cubic K$_{3}$CoO$_{4}$ (potassium cobalt oxide) (space group I$\bar{4}$3m)
functional: r²SCAN+U
magnetization M: 0.00 μB/atom

orthorhombic Cs$_{3}$PdF$_{5}$ (cesium palladium fluoride) (space group Cmcm)
functional: r²SCAN+rVV10
magnetization M: 0.00 μB/atom

cubic Mg-Ir-Sn compound MgIrSn (space group F$\bar{4}$3m)
functional: DFT (PBEsol)
incompressibility: 114 GPa

ScOBr (space group Cmcm)
functional: r²SCAN+rVV10
magnetization M: 0.00 μB/atom